Simulation summary

crystal, symmetry, case, method, remark, result
Ag2BaBr8, I422, "+2% uniaxial strain along [110], other dimensions held", PBEsol, -, lowest optical phonon at the zone centre (negative if imaginary) 34.15 cm⁻¹
InO6Sc3, R-3, -, HSE06+BSE, -, binding energy of the lowest direct exciton 0.545 eV; energy of the lowest bright exciton 5.294 eV; refractive index at 589 nm with excitons 2.113
Au2Nb, Immm, -, HSE06, -, formation energy -0.10 eV/atom
Mg2Ni3As, R-3m, -, mBEEF, doubtful: it includes the strain energy of another functional's geometry, formation energy -0.46 eV/atom
Ta2NbB4, Immm, -, SevenNet-l3i5 (machine-learned potential), -, formation energy -0.78 eV/atom
HfZr2ScGa4Sb4, Imm2, -, r2SCAN, -, volume 21.8 Å³/atom
P3Ta2, P-6m2, on the lattice of Mo2P3, HISS+SOC, -, calculated band gap 0.00 eV
CuInN2Ti4, P-6m2, -, PET-OMat-S (machine-learned potential), without LO-TO splitting, highest zone-center phonon 583 cm-1
HfS6V3, R-3, -, PBEsol, -, volume 18.3 Å³/atom
KNaSSe, P3m1, -, PBEsol, without LO-TO splitting, highest zone-center phonon 289 cm-1
Ba2Cl2HgO2, C2/m, -, r2SCAN+D3(BJ), doubtful, hole mass (harmonic mean over directions) 2.876 m_e
Mg3CuAg2, P4/mmm, -, r2SCAN, -, formation energy -0.15 eV/atom